Calculated properties

| Formula | Symmetry | Functional | Result | measured |
|---|---|---|---|---|
| Heusler ScPt₂Sn | - | DFT-r2SCAN | net spin moment 0.00 μB per atom | - |
| hexagonal Y-V-Sn compound YV₆Sn₆ | #191 | DFT-r2SCAN | atomic volume 18.4 Å³/atom | - |
| hexagonal vanadium selenide (VSe) | #194 | r2SCAN, quasi-harmonic to first order | average linear CTE at 300 K (r2SCAN) 11.0 ×10⁻⁶ K⁻¹; r²SCAN mean coefficient of linear thermal expansion (CLTE) between 300 and 1000 K 11.6 ×10⁻⁶ K⁻¹; average Grüneisen parameter at 300 K (r2SCAN) 1.30; r2SCAN thermal pressure coefficient at 300 K 2.72 MPa/K | - |
| cubic Co-V-Ga compound Co₂VGa | #225 | DFT-r2SCAN | net spin moment 0.50 μB per atom | saturation moment per atom = 0.48 μB (L2_1 Heusler) |